| crystal | method | remark | result |
|---|---|---|---|
| face-centered cubic Al (100) grown on GdFeO3-type SrRuO₃ (010) | r2SCAN+rVV10 | - | work of separation 3.99 J/m²; shortest distance across 1.78 Å; contact potential -0.475 eV |
| cubic ZnS (100) grown on scheelite-type SrZnF₄ (001) | r2SCAN+rVV10 | - | work of separation 0.949 J/m²; shortest distance across 2.10 Å; interface dipole 1.05 eV |
| TiO₂ (112) [I4₁/amd] grown on cubic TlBr (100) | r2SCAN+rVV10 | - | work of separation 0.265 J/m²; shortest distance across 2.85 Å; interface dipole 0.562 eV |
| face-centered cubic Al (111) grown on L12-ordered CuAu₃ (111) | r2SCAN+rVV10 | - | work of separation 2.91 J/m²; shortest distance across 2.65 Å; contact potential -1.03 eV |
| P42/mnm IrO2(110) on Pm-3m NiAl(110) | r2SCAN+rVV10 | - | work of separation 2.90 J/m²; shortest distance across 1.73 Å; contact potential 1.15 eV |
| I41/a BaWO4(101) on I4/mmm KAgO(110) | r2SCAN+rVV10 | - | work of separation 0.657 J/m²; shortest distance across 2.66 Å; interface dipole -0.256 eV |
| tetragonal MgF₂ (100) grown on chalcopyrite AgAlTe₂ (110) | r2SCAN+rVV10 | - | work of separation 0.425 J/m²; shortest distance across 1.85 Å; interface dipole 0.0302 eV |
| Fm-3m Na2O(111) on I4/mmm Sr2TiO4(001) | r2SCAN+rVV10 | - | work of separation 0.469 J/m²; shortest distance across 2.25 Å; interface dipole -0.594 eV |
| Os (0001) on top of TaN-terminated Ta₂N (11−21) | r2SCAN+rVV10 | - | work of separation 5.16 J/m²; work of adhesion (at most twice the metal's surface energy) 5.16 J/m²; contact angle 65.4 degrees; spacing 2.18 Å |
| rutile-type RuO₂ (101) grown on monoclinic Ta₂Te₃ (20-1) | r2SCAN+rVV10 | - | work of separation 0.444 J/m²; shortest distance across 2.75 Å; contact potential 0.496 eV |
| P63/mmc Cd(0001) on Pna21 MgSiN2(010) | r2SCAN+rVV10 | this method failed a lab check: work of separation | work of separation 0.702 J/m² |
| Fm-3m ZrO2(110) on P4mm BaTiO3(110) | r2SCAN+rVV10 | - | work of separation 1.77 J/m²; shortest distance across 1.86 Å; interface dipole 0.316 eV |